DFT results

crystal  symmetry  system  method  remark  result
Ti3Co3RuAl  C2221  +6.75% shear strain between [100] and [010]  r2SCAN meta-GGA  doubtful  strain energy 20.17 meV/atom; tangential stress 7.237 GPa
Sc2Ag5  I4/mmm  -  MACE-MPA-0 (machine-learned potential)  -  enthalpy of formation -0.1 eV per atom